DFT results

crystal  case  functional  mean Hf-Br bond length between it and the substrate before the kick [Å]  length of the Hf-O bond anchoring it to the surface prior to recoil [Å]  pre-kick mean Hf-Br bond length in the group [Å]  total Bader charge of the group before recoil [e]  net Bader charge of the kicked hafnium atom prior to recoil [e]  mean Bader charge on the bonded Br neighbors before the kick [e]
HfO2(-111) (monoclinic), bare then modified, O ⟶ 2 Br at 5.3 nm⁻²  recoil ejection of HfBr2 from the surface, kick away from the surface along its normal, on HfBr2 as a whole, 3 Hf-Br and 1 Hf-O anchoring bonds, Hf 2.07 Å below the topmost atom, 1.31 nm² cell, 0 K  r2SCAN  3.00  1.90  2.50  1.13  2.30  -0.62